DFT results

GaAl7N8 in Cm, Ir on Ga's site, an ordered alloy by DD-RSH-CAM -> shortest Ir–N separation, defect charge -1 2.12 Å, off-center displacement of Ir (charge state -1) 0.10 Å, shortest Ir–N separation, defect charge -2 2.03 Å, off-center displacement of Ir (charge state -2) 0.44 Å, shortest Ir–N separation, defect charge -3 2.02 Å, off-center displacement of Ir (charge state -3) 0.54 Å